| formula | case | theory | remark | mean cation–O bond length for 2-coordinate O on the lower-vacuum-level side [Å] | average net charge from Bader partitioning for oxygen bonded to 2 cations at the surface with the lower vacuum energy level [e] | mean cation–O bond length for 3-coordinate O on the lower-vacuum-level side [Å] | average net charge from Bader partitioning for oxygen bonded to 3 cations at the surface with the lower vacuum energy level [e] | mean cation–O bond length for 4-coordinate O on the lower-vacuum-level side [Å] | average net charge from Bader partitioning for oxygen bonded to 4 cations at the surface with the lower vacuum energy level [e] |
|---|---|---|---|---|---|---|---|---|---|
| freestanding HfO2 membrane with (110) faces and 8 cation layers, derived from the tetragonal P42/nmc polymorph | indexed on a 3.6 × 3.6 × 5.2 Å cell, bare | r²SCAN+rVV10 | not checked against measurements; it may have no barrier to the lower form; only metastable | 2.02 | -1.27 | 2.07 | -1.31 | 2.24 | -1.34 |